Compound; Symmetry; Theory; Result; experimental value
LaMoO₃; Pnma, no. 62; r2SCAN; "theoretical density 7.11 g/cm3; decomposition energy ΔE_d (compound minus competing phases) 75 meV per atom; atomization energy per atom 6.43 eV atom⁻¹"; -
SrLaNiO4; I4mm; r2SCAN+rVV10; "theoretical density 6.48 g/cm3; decomposition energy ΔE_d (compound minus competing phases) -11 meV per atom; atomization energy per atom 5.93 eV atom⁻¹; DOS at E_F 0.12 per eV per atom"; -
WAsOF7; P-1; r2SCAN+D4; theoretical density 4.53 g/cm3; -
RbAu₂Br₇; C2/c, no. 15; r2SCAN+rVV10; "theoretical density 5.37 g/cm3; decomposition energy ΔE_d (compound minus competing phases) 28 meV per atom; atomization energy per atom 2.44 eV atom⁻¹"; -
KBaSi₄; C222₁, no. 20; r2SCAN; "theoretical density 3.21 g/cm3; decomposition energy ΔE_d (compound minus competing phases) 104 meV per atom; atomization energy per atom 3.76 eV atom⁻¹; DOS at E_F 0.51 per eV per atom"; -
Ba3Gd2Sc2O9; R32; r2SCAN; "theoretical density 6.29 g/cm3; decomposition energy ΔE_d (compound minus competing phases) -3 meV per atom; atomization energy per atom 6.44 eV atom⁻¹"; -
Tl₄TbTe₅; R3̄m, no. 166; r2SCAN; "theoretical density 7.86 g/cm3; decomposition energy ΔE_d (compound minus competing phases) 58 meV per atom; DOS at E_F 0.38 per eV per atom"; -
LaTi₃Bi₄; Fmmm, no. 69; PBE; "theoretical density 9.34 g/cm3; decomposition energy ΔE_d (compound minus competing phases) -51 meV per atom; atomization energy per atom 4.24 eV atom⁻¹; DOS at E_F 0.48 per eV per atom"; -
LuSbO₄; Cmmm, no. 65; PBE; "theoretical density 7.52 g/cm3; decomposition energy ΔE_d (compound minus competing phases) 45 meV per atom; atomization energy per atom 5.49 eV atom⁻¹"; -
TiNiGe; P6₃/mmc, no. 194; r2SCAN; "theoretical density 7.28 g/cm3; atomization energy per atom 5.01 eV atom⁻¹; DOS at E_F 0.47 per eV per atom"; TiNiGe (NiTiSi type, Pnma): density = 7.11 g/cm³ (293 K, X-ray density, X-ray diffraction)
Ba5PtTlGa; Fmmm; PBE; "theoretical density 5.94 g/cm3; decomposition energy ΔE_d (compound minus competing phases) 17 meV per atom; atomization energy per atom 2.89 eV atom⁻¹; DOS at E_F 1.15 per eV per atom"; -
K₂Be₃S₄; C222, no. 21; PBE; "theoretical density 2.26 g/cm3; decomposition energy ΔE_d (compound minus competing phases) 9 meV per atom; atomization energy per atom 3.90 eV atom⁻¹"; -
PrRuSi₂; P2₁/m, no. 11; r2SCAN; "theoretical density 6.62 g/cm3; decomposition energy ΔE_d (compound minus competing phases) -34 meV per atom; DOS at E_F 0.40 per eV per atom"; -
Ba4Cd3O4S3; P63mc; r2SCAN; "theoretical density 5.12 g/cm3; decomposition energy ΔE_d (compound minus competing phases) 16 meV per atom; atomization energy per atom 4.26 eV atom⁻¹"; -
Mg2FeRuO6; R3; r2SCAN+U; "theoretical density 4.87 g/cm3; decomposition energy ΔE_d (compound minus competing phases) 8 meV per atom"; -
CsCuTe₄; P2₁/c, no. 14; r2SCAN+rVV10; "theoretical density 5.52 g/cm3; decomposition energy ΔE_d (compound minus competing phases) 8 meV per atom; atomization energy per atom 2.89 eV atom⁻¹"; -
MgAlPSe; Pmn21; r2SCAN+rVV10; "theoretical density 2.91 g/cm3; decomposition energy ΔE_d (compound minus competing phases) 84 meV per atom; atomization energy per atom 3.97 eV atom⁻¹"; -
DyRh4In3; P4/mmm; r2SCAN; "theoretical density 11.11 g/cm3; decomposition energy ΔE_d (compound minus competing phases) 23 meV per atom; DOS at E_F 0.25 per eV per atom"; -
Rb₃NiCl₅; P6₃/mcm, no. 193; r2SCAN+U; "theoretical density 3.28 g/cm3; decomposition energy ΔE_d (compound minus competing phases) 96 meV per atom"; -
YSiTe3; R-3; r2SCAN+rVV10; "theoretical density 5.01 g/cm3; atomization energy per atom 4.24 eV atom⁻¹"; -
Li₅Mn₃O₈; F222, no. 22; r2SCAN+U; "theoretical density 4.06 g/cm3; decomposition energy ΔE_d (compound minus competing phases) 32 meV per atom; DOS at E_F 0.05 per eV per atom"; -
PbSnS3; Pnma; r2SCAN; "theoretical density 5.75 g/cm3; decomposition energy ΔE_d (compound minus competing phases) -11 meV per atom; atomization energy per atom 3.54 eV atom⁻¹"; density = 6.01 g/cm³ (orthorhombic, calculated from X-ray cell)
NaSrSb; Pnma, no. 62; r2SCAN; "theoretical density 4.01 g/cm3; decomposition energy ΔE_d (compound minus competing phases) 7 meV per atom; atomization energy per atom 2.83 eV atom⁻¹"; -
BaZn₅; Cmcm, no. 63; r2SCAN; "theoretical density 6.54 g/cm3; decomposition energy ΔE_d (compound minus competing phases) -40 meV per atom; atomization energy per atom 1.83 eV atom⁻¹; DOS at E_F 0.37 per eV per atom"; -
ZrSiSe; P4/nmm, no. 129; r2SCAN+rVV10; "theoretical density 5.91 g/cm3; decomposition energy ΔE_d (compound minus competing phases) -110 meV per atom; atomization energy per atom 5.74 eV atom⁻¹; DOS at E_F 0.09 per eV per atom"; density = 5.98 g/cm³ (tetragonal, X-ray density)
Li5Mn2SbP2; I4/mmm; r2SCAN+rVV10; "theoretical density 3.30 g/cm3; decomposition energy ΔE_d (compound minus competing phases) 30 meV per atom; atomization energy per atom 3.21 eV atom⁻¹; DOS at E_F 0.05 per eV per atom"; -
C15 YIr₂; Fd3̄m, no. 227; r2SCAN; "theoretical density 14.67 g/cm3; decomposition energy ΔE_d (compound minus competing phases) -151 meV per atom; atomization energy per atom 7.00 eV atom⁻¹; DOS at E_F 0.52 per eV per atom"; -
AgGeIO₆; P312, no. 149; r2SCAN; "theoretical density 5.78 g/cm3; decomposition energy ΔE_d (compound minus competing phases) 50 meV per atom; atomization energy per atom 3.52 eV atom⁻¹"; -
Gd₂Th₃O₉; P3̄m1, no. 164; r2SCAN; "theoretical density 9.44 g/cm3; decomposition energy ΔE_d (compound minus competing phases) 35 meV per atom; atomization energy per atom 7.66 eV atom⁻¹"; -
Y₈C₄I₅; P2/m, no. 10; r2SCAN+rVV10; "theoretical density 5.34 g/cm3; decomposition energy ΔE_d (compound minus competing phases) 65 meV per atom; atomization energy per atom 5.26 eV atom⁻¹; DOS at E_F 0.35 per eV per atom"; -
YbMg₂Sb₂; P3̄m1, no. 164; PBE; "theoretical density 5.46 g/cm3; decomposition energy ΔE_d (compound minus competing phases) -84 meV per atom; atomization energy per atom 2.70 eV atom⁻¹; DOS at E_F 0.25 per eV per atom"; -
Ba2TiS4; Pnma; r2SCAN+rVV10; "theoretical density 3.92 g/cm3; decomposition energy ΔE_d (compound minus competing phases) -5 meV per atom; atomization energy per atom 5.24 eV atom⁻¹"; -